First-principles data

Within LAK on r2SCAN geometries, an O atom (bonded to 4 In at 2.14 to 2.33 Å) in a-In₂O₃ (pristine structure from quench run 4) (remark: such values missed their lab check; a learned potential made the glass) is found to have a ¹⁷O C_Q of 2.47 MHz.
defect complex V_O + 2 H near the heterointerface of an amorphous HfO₂ film on amorphous InGa₃Zn₂O₈ (d_int = 5.8 Å (in a-HfO₂, from interface #1)) was studied in HSE06 (remark: one site in one model; the passivant doesn't stay bonded at the defect; this method missed its lab check), where its isotropic hyperfine coupling constant A_iso of the 177Hf nucleus with the most spin density, charge state +3 equals 184.6 MHz.
Within r2SCAN+rVV10, the reaction O-[C6H11]* + MoCl5 → O-MoCl4* + [C6H11]Cl at a full inhibitor layer of 3-hexyne (bound by hexyne + H* → C6H11*; 2.7 per nm²), less one molecule per cell, on native oxide of molybdenum, modeled as amorphous MoO₃ with 4.1 OH per nm² (slab cell with a surface area of 1.46 nm²) (remark: not checked against measurements; from a constrained structure, not a true saddle; one patch of a glass that a learned potential made) is found to have a ΔETS (vs. separated reactants) of 1.19 eV and a barrier height measured from the adsorbed state of 2.10 eV.
Cl substituting for Si at the coincidence interface of B20 CoSi(001) with bcc Ta(110) (Γ = 1/1.15 atoms/nm², 6:15 interface supercell, twisted by 1°, Ta lattice strained 2.7% and -3.2%) was studied in RPBE (remark: the same calculation in r2SCAN missed its lab check; an idealized interface, with no sites tried inside the Ta; the interface was relaxed in a higher electronic state; the host has moments that may be an artifact; the conductor would break within itself first), where its ΔW_sep per solute atom (Rice-Wang), solute on the CoSi fracture surface, negative for embrittlement equals -2.46 eV.
Within scalar-relativistic CCSD(T), a free pair of neutral fluorine and indium atoms (lowest state identified, atoms colliding head-on, vs. initial relative kinetic energy) (remark: not checked against measurements) is found to have a minimum internuclear distance at a collision energy of 1 eV of 1.470 Å, a minimum internuclear distance at a collision energy of 3 eV of 1.426 Å, a minimum internuclear distance at a collision energy of 10 eV of 1.321 Å, a minimum internuclear distance at a collision energy of 30 eV of 1.163 Å, a minimum internuclear distance at a collision energy of 100 eV of 0.925 Å and a minimum internuclear distance at a collision energy of 300 eV of 0.694 Å.
Within scalar-relativistic Hartree-Fock, a free pair of neutral arsenic and zirconium atoms (vs. Ecm, classical scattering on the repulsive part of V(r), lowest state found) (remark: not checked against measurements) is found to have a diffusion cross-section Q⁽¹⁾ at E = 100 eV of 4.62 Å², a diffusion cross-section Q⁽¹⁾ at E = 300 eV of 2.81 Å², a diffusion cross-section Q⁽¹⁾ at E = 1000 eV of 1.48 Å² and a diffusion cross-section Q⁽¹⁾ at E = 3000 eV of 0.791 Å².
One CH4 molecule in SiO₂ (amorphous) (at one supercell's bottleneck, ringed by 8 Si and 8 O atoms and centred 2.02 Å from the nearest atom of the empty host, with a closest H–O contact of 2.14 Å) was studied in r2SCAN+rVV10 (remark: a learned potential made the glass), where its jump distance equals 5.8 Å, its maximum displacement of any glass atom between the initial and final states of the hop equals 0.5 Å, its migration energy Em for that individual jump from its shallower side, computed with coarser settings equals 1.12 eV and its hopping barrier for that one jump from its deeper minimum, using coarser settings equals 1.71 eV.
Within ωB97M-V//ωB97X-D3(BJ), the gas-phase H-loss channel [TeHF]⁺ → [TeF]⁺ + H (remark: not checked against measurements) is found to have a D(0 K) of 2.62 eV.
gaseous IrF6 (name: iridium hexafluoride) was studied in ωB97M-V//ωB97X-D3(BJ) (remark: the doublet is spin-contaminated, so the true gap may differ much), where its electronic energy of the S = 1/2 state relative to the S = 3/2 state equals 0.53 eV.
Within PBE0-D3(BJ)//ωB97X-D3(BJ), the gas-phase dissociative ionization e⁻ + Mo(CO)4(PMe3) → Mo(CO)4 + PMe3⁺ + 2 e⁻ (remark: not checked against measurements) is found to have a minimum energy thermochemically required for the reaction at 0 K of 9.53 eV.
The N–C complex (Nᵢ–Cᵢ) in c-silicon (charge 0, spin 1/2, about Cs symmetry, nucleus: C with 3 Si at 1.79 to 1.84 Å, part of the defect and with the most spin) was studied in r2SCAN on HSE06 geometries (remark: in a test radical the isotropic part was over 25% off the all-electron value), where its ¹³C Fermi contact term a equals 94.1 MHz and its dipolar ¹³C hyperfine coupling constant T (A∥ = a_iso + 2T) equals 49.4 MHz.
Within HSE06 (partly with r2SCAN force constants) + T-matrix and Boltzmann transport, Zr substituting for In in zinc blende indium arsenide (charge state +1, free-carrier scattering neglected, defect concentration 1 × 10²⁰ cm⁻³) (remark: the same calculation in r2SCAN missed its lab check on dopants that give free carriers; the defect's scattering is probably a little low) is found to have an average phonon-defect scattering rate at 0.5 THz due to force-constant changes only of 0.14 ns⁻¹, an average phonon-defect scattering rate at 1 THz due to force-constant changes only of 4.1 ns⁻¹, an average phonon-defect scattering rate at 1.5 THz due to force-constant changes only of 34 ns⁻¹ and an average phonon-defect scattering rate at 2 THz due to force-constant changes only of 37 ns⁻¹.
A surface Si atom (bonded to 3 Co and Si, and to I of the adsorbate; level with the adsorbate-free surface's top heavy atom; one of 2 alike) beside reacted SiH2I2 (split into SiH2 (on Co and Si) and 2 × I (on Co and Si)) on bare CoSi2(111), ending in a Si-Co-Si trilayer (coverage 0.91 per nm²) was studied in r2SCAN ΔSCF on r2SCAN+rVV10 geometries (remark: its lab check passed, but had no case like this; other products may be lower), where its Si 2p3/2 core-level binding energy relative to EF (calibrated against one experimental peak) equals 99.06 eV, its Si 2p3/2 BE shift from the substrate signal equals -0.33 eV, its Si 2p3/2 CLS in the initial-state approximation, relative to the substrate peak equals -0.07 eV and its ΔBE_final(Si 2p3/2) vs. substrate peak equals -0.26 eV.
Within RPBE ΔSCF on r2SCAN+rVV10 geometries, a Zr atom (bonded to 4 N, and to 2 O of the surface) of intact adsorbed Zr(NMe2)4 on O-covered Mo(110) (0.50 ML, threefold sites, 2×1) (surface concentration Γ = 0.89 nm⁻²) (remark: its lab check passed, but had no case like this; partly dissociated, with a bond stretched by over 18%; its calibration, in a metal, may not carry over; less sure for a transition metal in a compound) is found to have a Zr 3d5/2 core-level binding energy relative to EF (calibrated against one experimental peak) of 180.65 eV.
A surface O atom (bonded to Ga, and to Hf of the adsorbate; 0.4 Å below the adsorbate-free surface's top heavy atom) beside the adsorbed product of the step O-H* + HfCl4 → O-HfCl3* + HCl on amorphous InGaZnO4 with 6.9 OH per nm² (coverage 0.86 per nm²) was studied in r2SCAN ΔSCF on r2SCAN+rVV10 geometries (remark: its lab check passed, but had no case like this; one small patch, and a learned potential made the glass; the surface is metastable, as it has a lower form; the product may have lower forms), where its O 1s XPS binding energy referred to the vacuum level of the surface before adsorption and calibrated to a single measured peak equals 535.65 eV, its O 1s BE shift from the substrate signal equals 1.10 eV, its O 1s CLS in the initial-state approximation, relative to the substrate peak equals 0.58 eV and its ΔBE_final(O 1s) vs. substrate peak equals 0.52 eV.
an adlayer of atomic H on Al-terminated NiAl(100) (1.0 nm² cell) was studied in rev-vdW-DF2, where its WF at 14.1 per nm² equals 6.38 eV, its Bader net charge per adsorbed species (mean) at 14.1/nm² equals -0.62 e, its WF at 16.1 per nm² equals 6.30 eV, its Bader net charge per adsorbed species (mean) at 16.1/nm² equals -0.61 e, its WF at 20.1 per nm² equals 6.07 eV and its Bader net charge per adsorbed species (mean) at 20.1/nm² equals -0.61 e.
Within LDA, antipolar Pbca-ZrO₂ with 3.12% of the host cations replaced by carbon (no applied stress, one SQS realization with cell contents Zr₃₁CO₆₄) (remark: not checked against measurements) is found to have a minimum pseudocubic lattice parameter of 4.996 Å, a bpc (apc ≤ bpc ≤ cpc) of 5.037 Å and a longest pseudocubic lattice constant of 5.207 Å.
Within transition-state theory on r2SCAN+rVV10, the reaction Ge2H6(g) → GeH3* + GeH3* (dissociative adsorption) at the two atoms of one dimer (bare Ge and bare Ge) on pseudomorphic Ge₀.₈₇₅Sn₀.₁₂₅(001)-2×1 on the Ge lattice (−1.9% strain), with co-adsorbed H on sites surrounding the reaction site (lateral cell area of 2.56 nm²) (remark: this method missed its lab check on barriers; one random arrangement of the alloy) is found to have a lg(r/s⁻¹) per free surface site, gas → TS, 1 Torr, 300 °C of 0.1, a lg(r/s⁻¹) per free surface site, gas → TS, 1 Torr, 400 °C of 0.3, a lg(r/s⁻¹) per free surface site, gas → TS, 1 Torr, 500 °C of 0.4, a log10 of the rate constant in s⁻¹ from the adsorbed state at 300 °C of 6.8, a log10 of the rate constant in s⁻¹ from the adsorbed state at 400 °C of 7.6 and a log10 of the rate constant in s⁻¹ from the adsorbed state at 500 °C of 8.2.
MoCl5 adsorbed on a full inhibitor layer of benzenethiol (bound by PhSH + NH2* → C6H5S* + NH3; 3.4 per nm²) on amorphous Si₃N₄ with surface densities of 4.3 NH₂ and 4.3 NH per nm² (slab cell with a surface area of 1.16 nm²) was studied in transition-state theory on optB88-vdW//r2SCAN+rVV10 (remark: not checked against measurements; one patch of a glass that a learned potential made; the slab has a lower form; with estimated vibrations), where its lg(k_des/s⁻¹), molecular desorption, T = 250 °C equals 10.7, its lg(k_des/s⁻¹), molecular desorption, T = 400 °C equals 12.0 and its lg(k_des/s⁻¹), molecular desorption, T = 550 °C equals 12.8.
Within rev-vdW-DF2, a MeC(NMe)2 adsorbate layer on Ru(101̄5) (1.35 nm² cell, Me-amd: N,N'-dimethylacetamidinate) (remark: a forced packing, past saturation) is found to have a WF at 4.4 per nm² of 2.30 eV, a Bader net charge per adsorbed species (mean) at 4.4/nm² of -0.49 e, a WF at 5.2 per nm² of 2.69 eV and a Bader net charge per adsorbed species (mean) at 5.2/nm² of -0.48 e.
Within HSE06, a near-interface hydrogen interstitial in a-Al₂O₃/bixbyite-In₂O₃(001) (4.9 Å inside a-Al₂O₃ from interface 2, coordinated by 1 O (q = +1) or 2 Al (q = -1)) (remark: one site in one model; this method missed its lab check) is found to have an effective U for charge state 0 of -3.03 eV.
Within ωB97M-V//ωB97X-D3(BJ), gaseous CHClBr (name: bromochloromethyl radical) is found to have a C 2p component of the MO emptied upon vertical ionization of 57 %, a Br 4p component of the MO emptied upon vertical ionization of 20 %, a Cl 3p component of the MO emptied upon vertical ionization of 18 %, a contribution from outside the free atoms' occupied shells to the orbital emptied by vertical ionisation of 4 % and a hole-orbital RMS radius (vertical ionisation) of 1.6 Å.
Within HSE06 on r2SCAN geometries, a Ga atom (bonded to 4 O; 3.09 Å from the defect) at an O vacancy holding one H (charge -1; as H on metal; the missing O was bonded to 3 In; nearest metals In at 1.6 Å, In at 2.1 Å, Ga at 3.1 Å, In at 3.5 Å and In at 3.6 Å) in amorphous InGaO_x (In/Ga = 1/1) (remark: such values missed their lab check; a learned potential made the glass; it may ionize in a larger cell; metals trap two of the electrons, and in HSE06 such forms are almost never as stable as charge +1) is found to have a quadrupole interaction constant C_Q of the ⁷¹Ga nucleus of 19.8 MHz.
the gas-phase dissociation SiH(NiPr2) → SiH + NiPr2 was studied in r2SCAN-D4//ωB97X-D3(BJ) (remark: not checked against measurements), where its bond strength (BDE, 0 K) equals 3.80 eV.
polar orthorhombic (Pca21) Hf₀.₅Zr₀.₅O₂ with La on 12.5% of the cation sites and compensating vacancies on 3.12% of the O sites ((111)-oriented film at +2% biaxial strain, single Hf₁₄Zr₁₄La₄O₆₂ special quasirandom structure) was studied in LDA (remark: not checked against measurements; the polar phase is strongly distorted; linear only in small fields), where its mean strain-clamped static permittivity, electronic plus ionic equals 28.2, its static relative permittivity εr along the film normal at constant strain equals 26.2, its static dielectric constant along the long a axis at fixed strain equals 24.7, its low-frequency dielectric constant along [010], clamped cell equals 29.2 and its static relative permittivity εr along the polar c-axis at constant strain equals 30.8.
the [Cu(NO₃)(H₂O)₅]⁺ cation in water (octahedral, doublet, ligand bound by 1 O; ligand, in any protonation state: nitrate) was studied in B3LYP-D4/C-PCM with 12 explicit outer waters, where its mean copper–ligand oxygen bond length equals 2.087 Å, its mean Cu–O(water) bond distance equals 2.148 Å, its number of solute–outer water hydrogen bonds with the solute as donor equals 9 and its number of H-bonds accepted from outer-shell waters equals 5.
Within RPBE on rescaled r2SCAN geometries, N trapped at a vacancy of Al in OsAl [Pm-3m] (N next to 2 Al and 3 Os, one Os atom moved from its own site to a site of Al, including the vacancy's formation, N taken from NH3 with release of H2, removed Al referred to the pure element) (remark: not checked against measurements) is found to have a solution energy without ZPE correction of 4.43 eV and a solution energy including r2SCAN zero-point energy of 4.04 eV.
the reaction Ir(acac)3* + H* → Ir(acac)2* + Hacac* on Ir(211) (Hacac: acetylacetone (enol), acac: acetylacetonate) was studied in rev-vdW-DF2 (remark: this method puts whole depositions too far uphill), where its ΔE_rxn (species adsorbed separately) equals -2.79 eV.
gas-phase Cl atom loss from PbCl⁺ to form Pb⁺ was studied in ωB97M-V//ωB97X-D3(BJ) (remark: not checked against measurements), where its D(0 K) equals 2.79 eV.
the sublimation Mn2(CO)10(s) → Mn2(CO)10(g) (molecular crystal, space group C2/c, 2 formula units per primitive cell) was studied in PBE0-D4//rev-vdW-DF2 (remark: the same calculation in rev-vdW-DF2 missed its lab check on differences between like compounds), where its E_sub (no ZPE or thermal corrections) equals 88.2 kJ/mol, its latent heat of sublimation at 298 K equals 83.4 kJ/mol and its van der Waals (D4) contribution to the static-lattice sublimation energy equals 103.1 kJ/mol.
the reaction CHCCHCHC* → CCHCHC* + CH* on Ni(111) was studied in rev-vdW-DF2, where its breaking C–C bond length in the transition state equals 1.93 Å, its ν_imag of the transition state (magnitude, slab frozen) equals 466 cm^-1, its net atomic Bader charges summed over the adsorbate in the transition state equals -1.16 e and its ZPE correction to the forward barrier equals -0.06 eV.
Within CCSD(T)//ωB97X-D3(BJ), the gas-phase dissociative electron attachment e⁻ + C2HF3 → CHF=CF + F⁻ (parent molecule: trifluoroethylene) (remark: not checked against measurements) is found to have a minimum energy thermochemically required for the reaction at 0 K of 2.11 eV.